Crystal, Space group, Case, Theory, Result
(100)-oriented In2GaP3 surface, I-4m2, 10.1 Å thick, DFT (PBEsol), ionization potential 5.1 eV
(100)-oriented Al3Sb2P surface, I-4m2, 10.6 Å thick, DFT (r2SCAN), EA 4.4 eV